Computed values

According to PBEsol, hafnium mercury carbide (Hf6Hg4C5) in P-3m1, #164 has a density of 13.29 g/cm³, an energy above competing phases of 10 meV/atom and a states at Fermi level of 0.18 per eV per atom. According to r2SCAN, ScHf8Zr12Nb6N27 in Fm-3m, #225 has an energy of formation of -1.76 eV/atom.